1. gaseous WHF4, name: tetrafluorohydridotungsten: G0W0@ωB97X-D3(BJ)//ωB97X-D3(BJ) (remark: not checked against measurements) binding energy of occupied level 1 (counted from the highest, with levels of like energy grouped) 9.4 eV, binding energy of occupied level 2 (counted from the highest, with levels of like energy grouped) 13.9 eV, binding energy of occupied level 3 (counted from the highest, with levels of like energy grouped) 14.1 eV, binding energy of occupied level 4 (counted from the highest, with levels of like energy grouped) 14.8 eV, binding energy of occupied level 5 (counted from the highest, with levels of like energy grouped) 14.9 eV, binding energy of occupied level 6 (counted from the highest, with levels of like energy grouped) 15.1 eV
2. gaseous Hf(NH2)3, name: triamidohafnium: G0W0@ωB97X-D3(BJ)//ωB97X-D3(BJ) (remark: not checked against measurements) binding energy of occupied level 1 (counted from the highest, with levels of like energy grouped) 5.7 eV, binding energy of occupied level 2 (counted from the highest, with levels of like energy grouped) 9.4 eV, binding energy of occupied level 3 (counted from the highest, with levels of like energy grouped) 9.7 eV, binding energy of occupied level 4 (counted from the highest, with levels of like energy grouped) 12.5 eV, binding energy of occupied level 5 (counted from the highest, with levels of like energy grouped) 13.6 eV, binding energy of occupied level 6 (counted from the highest, with levels of like energy grouped) 16.0 eV
3. gaseous Cr(OAc)3, name: tris(acetato)chromium: G0W0@ωB97X-D3(BJ)//ωB97X-D3(BJ) (remark: not checked against measurements) binding energy of occupied level 1 (counted from the highest, with levels of like energy grouped) 10.3 eV, binding energy of occupied level 2 (counted from the highest, with levels of like energy grouped) 11.1 eV, binding energy of occupied level 3 (counted from the highest, with levels of like energy grouped) 11.4 eV, binding energy of occupied level 4 (counted from the highest, with levels of like energy grouped) 11.6 eV, binding energy of occupied level 5 (counted from the highest, with levels of like energy grouped) 11.7 eV, binding energy of occupied level 6 (counted from the highest, with levels of like energy grouped) 12.2 eV
4. gaseous tBuCl, name: tert-butyl chloride: G0W0@ωB97X-D3(BJ)//ωB97X-D3(BJ) binding energy of occupied level 1 (counted from the highest, with levels of like energy grouped) 10.9 eV, binding energy of occupied level 2 (counted from the highest, with levels of like energy grouped) 12.5 eV, binding energy of occupied level 3 (counted from the highest, with levels of like energy grouped) 12.7 eV, binding energy of occupied level 4 (counted from the highest, with levels of like energy grouped) 13.6 eV, binding energy of occupied level 5 (counted from the highest, with levels of like energy grouped) 14.4 eV, binding energy of occupied level 6 (counted from the highest, with levels of like energy grouped) 15.7 eV